crystal  symmetry  system  theory  remark  substitution energy [eV]
LaPt2B2C  I4/mmm  P substituting for C, 1 in 5  r²SCAN+SOC  doubtful: it includes the strain energy of another functional's geometry  0.8
Ga7AlN6As2  P3m1  Si substituting for Ga (site 4 of 7), 1 in 21  r2SCAN  -  0.4
Ti2TaZn6  P6/mmm  Mg dopant on a Zn site, 1 in every 18 substituted  PBEsol  -  1.0
MoNi2Si2  P4/mbm  Sb substituting for Si, 1 in 12  PET-OMat-S (machine-learned potential)  -  2.3
Ir2CoNiAl4  P4/mmm  Ag substituting for Ni, 1 in 4  r2SCAN  -  1.5
Zr3Au2In  P4/mmm  Hf substituting for Zr (next to 4 Au, 4 In and 4 Zr), 1 in 12  r²SCAN+SOC  doubtful: it includes the strain energy of another functional's geometry  0.3
V7Ru  Im-3m  Mn dopant on a vanadium site (next to 8 V), 1 in every 28 substituted  GAM  -  0.0
ordered Mg0.2Cd0.4Hg0.4Te  F222  Bi dopant on a Te site (next to 4 Hg), 1 in every 15 substituted  PBEsol  -  1.2
ordered Ga0.875Al0.125Te0.5Se0.5  P3m1  Pb dopant on a Ga site (site 5 of 7), 1 in every 21 substituted  optB86b-vdW  doubtful: it includes the strain energy of another functional's geometry  1.5
Heusler DyAu2In  -  Lu dopant on a Dy site, 1 in every 8 substituted  MACE-MPA-0 (machine-learned potential)  -  0.1
Pd3Au2AgSn6  C2/m  Cd substituting for Sn (next to 2 Ag, 1 Au and 3 Pd), 1 in 18  PBEsol  -  0.4
Fr2AgBiI6  Fm-3m  Sn substituting for Bi, 1 in 4  r²SCAN+SOC  doubtful: it includes the strain energy of another functional's geometry  -0.1
B1 yttrium(III) nitride  -  Sc dopant on an Y site, 1 in every 16 substituted  PET-OMat-S (machine-learned potential)  -  0.0
ordered HfNbS3.5Te0.5  Cm  As dopant on a S site (site 2 of 7), 1 in every 14 substituted  rVV10  -  1.7
Hf2TiC3  P-3m1  B substituting for C (site 3 of 4), 1 in 24  PBEsol  -  1.3
Hf2MoPtSi2  Pmn21  V substituting for Hf (9-fold site), 1 in 8  PET-OMat-S (machine-learned potential)  -  1.4